Calculated properties

B3LYP-D4/C-PCM gives the second intermediate in the aqueous cleavage of the Si-C bond of SiF3-CH2Cl (a cluster model of a low-k film, as made or after a plasma) by OH⁻ (3 further explicit waters, etchant at 1 mol/L, associative path; at this point: adduct) a Si-C distance (bond to the leaving group) of 1.927 Å.
ωB97X-D3(BJ) gives an intermediate of the gas-phase ligand exchange Ni(CH2CHCH2)Cp + SiH2I2 → NiCpI + SiH2ICH2CHCH2 (spin singlet, Ni-C retained and Ni-I formed, other reacting bonds absent) a Si-C distance (bond that the reaction forms) of 2.74 Å and a Si-C Mayer bond order (bond that the reaction forms) of 0.12.
ωB97X-D3(BJ) gives the gas-phase protonolysis TS for SiH(CH3)2(OCH3) + CH3OH → SiH(CH3)(OCH3)2 + CH4 (along the singlet reaction coordinate) a Si-C distance (breaking bond) of 2.20 Å, a Si-C Mayer bond order (breaking bond) of 0.70, a H-O distance (breaking bond) of 1.09 Å, a H-O Mayer bond order (breaking bond) of 0.59, a Si-O distance (forming bond) of 1.85 Å and a Si-O Mayer bond order (forming bond) of 0.63.
B3LYP-D4/C-PCM predicts that the second intermediate in the aqueous cleavage of the Si-C bond of Si(OH)2F-CH3 (a cluster model of a low-k organosilicate) by NH2O⁻ (3 further explicit waters, etchant at 1 mol/L, associative path; at this point: adduct) has a Si-C distance (bond to the leaving group) of 1.924 Å.
ωB97X-D3(BJ) gives the gas-phase protolysis Si(CH3)3(N(CH3)2) + PH3 → CH3N(CH3)Si(CH3)2PH2 + CH4 a Si-C distance (reacting bond in the first reactant) of 1.87 Å, a Si-C Mayer bond order (reacting bond in the first reactant) of 1.13, a Hirshfeld charge on the Si in the first reactant of 0.41 e, a H-P distance (reacting bond in the second reactant) of 1.42 Å and a H-P Mayer bond order (reacting bond in the second reactant) of 0.98.